## Al2TeSe4 in C2/m, with the lattice vectors of Ga2TeSe4
r²SCAN+D3(BJ) results
electron effective mass m*: 0.30 m₀

## Al8Cu3NiRu4 in Amm2, (010) in-plane biaxial strain of -0.5%
DFT-PBEsol results
mean density of states in a window of roughly ±0.4 eV centred on EF: 0.356 states/eV per atom
strain energy per atom: 0.632 meV/atom
mean biaxial stress (tension positive): -1.456 GPa

## B2 CoFe in Pm-3m
r²SCAN+rVV10 results
magnetic moment per atom: 2.4 μ_B/atom
experiment: saturation moment per atom 2.5 μB (ordered CsCl type, 298 K, atomically ordered, approximate value)

## BaSrCu2S2F2 in P4mm
SevenNet-0 (machine-learned potential) results
single-crystal elastic constant C44: 28.04 GPa
Hill-averaged Poisson ratio: 0.328
longitudinal wave velocity of the polycrystalline aggregate: 4.206 km s⁻¹
polycrystalline shear wave velocity: 2.130 km s⁻¹
elastic Debye temperature θD: 269.8 K

## NiPd2Fe4Mn in P4/mmm, uniaxial strain ε = +2.4% along [100]
DFT-PBEsol results
R(589 nm): 63.69 %
real refractive index (589 nm): 2.986
real refractive index (193 nm): 1.052

## Fe3Se in Cmcm
DFT-PBEsol results
E_form: 0.1 eV atom⁻¹

## Fe2PdPtTe8 in C2/m
MACE-MPA-0 (machine-learned potential) results
E_form: -0.3 eV atom⁻¹

## CuLu5Se6S2 in R3m
DFT-PBEsol results
electron effective mass m*: 0.43 m₀